DFT results

Formula	Symmetry	System	Theory	Electronic density of states near the Fermi level (within about 0.4 eV) [states/eV per atom]
Ni3InSnS2	R-3m	-	SCAN	0.435
Bi2Rh2Y	Pmmn	-	HSEsol	0.447
Zn5CuIr2	I4/mmm	substitutional palladium on the iridium site (Pd_{Ir}), 1 in 8	HSE06 hybrid DFT	0.276
Pd7SeTe8	Cm	far pair	r2SCAN+SOC	0.538
AlAu3Y4	Pmm2	neutral gold on the yttrium site (Au_{Y}) (next to 4 Al and 3 Au), 32-atom cell	r2SCAN+SOC	0.686
trivanadium tetrasulfide (V3S4)	P6_3/m	substitutional bromine on the sulfur site (Br_{S}) (4-fold site), 12.5% Br	AM05	0.524
Au4PdY	R3m	substitutional platinum on the palladium site (Pt_{Pd}), 25% Pt	MS2	0.417
SnAl5Ba5	P-6m2	substitutional cadmium on the tin site (Cd_{Sn}), 1 in 4	r2SCAN meta-GGA	0.458
protactinium metal (Pa)	I4/mmm	-	DFT (PBEsol)	2.312
VTa9Ge6	Amm2	neutral tantalum on the germanium site (Ta_{Ge}) (site 1 of 4), 32-atom cell	DFT (PBEsol)	0.634
Ca2PtPd3Si4	P-4m2	-	WC	0.460
RuV15	Pm-3m	-	r2SCAN meta-GGA	1.425